{"compound": "a-SiO2 surface, OH coverage 4.1 nm⁻²", "system": "reaction O-H* + O-Cu(dmap)* → (O)2Cu* + Hdmap (later ligand exchange; following O-H* + Cu(dmap)2 → O-Cu(dmap)* + Hdmap; the grafted Cu is bonded to one O of the surface; dmap = 1-dimethylamino-2-propoxo), surface supercell of 1.45 nm²", "method": "transition-state theory on HSE06-D3(BJ)//r2SCAN+rVV10 with a ωB97M-V cluster correction", "remark": "r2SCAN+rVV10 missed its lab check on barriers; may be largely strain; one patch of a glass that a learned potential made; the products lie above the transition state", "log10(k/s⁻¹) from the start of the reaction path at 100 °C": 10.5, "log10(k/s⁻¹) from the start of the reaction path at 200 °C": 11.0, "log10(k/s⁻¹) from the start of the reaction path at 300 °C": 11.4, "log10(k/s⁻¹) from the start of the reaction path at 400 °C": 11.6}